DFT results

With HSE06, we obtain for an O vacancy near the interface of monoclinic HfO$_{2}$ with its (001) face on amorphous SiO$_{2}$ (within a-SiO$_{2}$, 6.2 Å beyond interface 2, first shell of 2 Si) (remark: one site in one model; a metastable level; includes a wider rearrangement of the stack; this method missed its lab check) an E(+1/0) − E$_{v}$, m-HfO$_{2}$ of 2.16 eV, a (+1/0) defect level below E$_{C}$ of monoclinic HfO$_{2}$ of 3.52 eV, a +1/0 trap level above the valence band edge of amorphous SiO$_{2}$ of 2.76 eV and a CTL (+1/0) depth below the a-SiO$_{2}$ CBM of 4.71 eV.